Computed values

crystal  symmetry  functional  remark  ΔE_f [eV/atom]
PbSiAs2  #122  LDA  -  0.08
ordered Na0.5Li0.5S  #187  HSE06  -  -0.85
Ca2AgInS4  #8  PET-OMAD-S (machine-learned potential)  -  -1.19
LiZnGe  #216  AM05  -  0.12
NbTiSSe3  P3m1  HSE06+D3(BJ)  -  -1.13
Zn2Sn2S3Se  R3m  PET-OMAD-S (machine-learned potential)  -  -0.46
LiRuF6  #149  LDA  doubtful: it includes the strain energy of another functional's geometry  -2.23
Ti3TaAl4  #5  PBEsol  -  -0.29